crystal  case  functional  remark  d33,f piezo coefficient of a clamped thin film (c-axis direction) [pm/V]
polar orthorhombic (Pca21) HfO2 with Sc on 6.25% of the cation sites and P on 6.25% of the cation sites  stress-free, one quasi-random Hf28Sc2P2O64 cell, single domain, axis 1 the long one and 3 along the polarization as counted from fluorite  HSE06  not checked against measurements  -4.58
polar orthorhombic (Pca21) ZrO2 with Al on 6.25% of the cation sites and Cl on 3.12% of the anion sites  stress-free, one quasi-random Zr30Al2O62Cl2 cell, single domain, axis 1 the long one and 3 along the polarization as counted from fluorite  r2SCAN+rVV10  not checked against measurements  -5.57